First-principles data

Calculations on an O atom (bonded to 2 In, 1 Ga and 1 Zn; 2.68 Å from the defect) at an O vacancy (charge 0; the missing O was bonded to 2 In and 2 Zn; nearest metals In at 1.7 Å, Zn at 1.9 Å, In at 2.1 Å, Zn at 2.1 Å and Ga at 3.4 Å) in InGaZnO$_{4}$ (amorphous, low density, 5.24 g/cm³) with DFT (r2SCAN) (remark: such values missed their lab check; a learned potential made the glass) yield a quadrupole coupling C_Q of ¹⁷O of 2.22 MHz and a field-gradient asymmetry η of 0.89.